DFT results

Calculations on an intermetallic TaPt(110) slab in P4/nmm (14.2 Å film) with DFT-r2SCAN yield a vacuum work function of 4.79 eV.
Calculations on the Hf_Sc defect in intermetallic MgScRhIn3 in Pmma (1 in 4) with MS-B86bl (remark: doubtful: it includes the strain energy of another functional's geometry) yield a ΔE_sub of 1.20 eV.
With SevenNet-l3i5 (machine-learned potential), we obtain for WB4 (tungsten tetraboride) in P6_3/mmc a cell volume per atom of 8.5 A^3/atom.
Calculations on Cs2KInBr4 (cesium potassium indium bromide) in I4/mmm with DFT-r2SCAN yield a cell volume per atom of 43.2 A^3/atom.
With DFT (LDA), we obtain for Cu3Sc3Se4S2 in Cm a reciprocal of the direction-averaged inverse hole effective mass of 0.387 m_e.
Calculations on intermetallic MnNi3 in I4/mmm with PBEsol+DMFT yield a maximum long-time d-shell magnetic moment in the paramagnetic phase of 3.294 Bohr magnetons and a maximum short-time (τ = 0) d-shell moment of 3.509 Bohr magnetons.
With DFT-HSE06, we obtain for the v_O^{×} defect in VBaAsO6 in P312 (27-atom cell) (remark: doubtful) a theoretical largest spacing between adjacent energy levels near the Fermi level of 2.063 eV.
With DFT-HSE06, we obtain for the Be_Mg defect in MgCdZn2Se4 (magnesium cadmium zinc selenide) in Pmm2 (1 in 4) a ΔE_sub of 1.22 eV.
With DFT-HSE06, we obtain for an intermetallic Ca2Zn3(100) slab in Immm (6.6 Å film) a density of states within about 0.2 eV of the Fermi energy of 0.507 states/eV per atom.
With rev-vdW-DF2, we obtain for the Hg_Al defect (next to 6 Al and 6 Co) in intermetallic Co2Al5 in P6_3/mmc (1 in 20) a density of states within about 0.4 eV of the Fermi energy of 0.354 states/eV per atom.
With DFT-r2SCAN, we obtain for the V_Nb^{×} defect in intermetallic TiNbNi in Ima2 (24-atom cell) a density of states within about 0.4 eV of the Fermi energy of 1.044 states/eV per atom.
Calculations on Pd3B2 (palladium boride) in R-3c with DFT-HSE06 yield a cell volume per atom of 11.9 A^3/atom.
With PBEsol+DMFT, we obtain for Fe3Ge in Pm-3m a maximum long-time d-shell magnetic moment in the paramagnetic phase of 1.744 Bohr magnetons and a maximum short-time (τ = 0) d-shell moment of 2.307 Bohr magnetons.
Calculations on P substituting for Te in Cd8S5SeTe2 in Pmm2 (1 in 4) with DFT-HSE06 (remark: doubtful) yield a theoretical largest spacing between adjacent energy levels near the Fermi level of 0.856 eV and a total spin moment ms of the cell of 1 Bohr magnetons.
Calculations on the Ge_Si defect in chalcopyrite zinc silicon diarsenide (1 in 8) with DFT-PBEsol yield a theoretical largest spacing between adjacent energy levels near the Fermi level of 0.882 eV and a theoretical gap between the highest occupied and lowest unoccupied levels of 0.882 eV. Measurements on undoped ZnSiAs2 (chalcopyrite, I-42d) find a band gap of 1.7 eV (298 K).
Calculations on a neutral Pt-on-Pd antisite in PtPdAl in Pnma (24-atom cell, from the pure elements) with DFT-PBEsol yield an E_form of 0.00 eV.